compound, space group, system, method, result
InGa4As4P, #160, "partner: Mg(0001), face: (1 1 0)", r²SCAN+rVV10, "interfacial adhesion work W_adh with Mg(0001) at the r²SCAN+rVV10 level 1.04 J m⁻²; ratio of work of adhesion to work of cohesion for the interface with Mg(0001) (DFT, r2SCAN+rVV10) 0.73; γ_int with Mg(0001) (r²SCAN+rVV10) 0.50 J m⁻²"
MAB phase manganese aluminum boride, -, -, r²SCAN+rVV10, "interfacial adhesion work W_adh with Mg(0001) at the r²SCAN+rVV10 level 2.24 J m⁻²; γ_int with Mg(0001) (r²SCAN+rVV10) 0.61 J m⁻²; ratio of work of adhesion to work of cohesion for the interface with Mg(0001) (DFT, r2SCAN+rVV10) 1.584"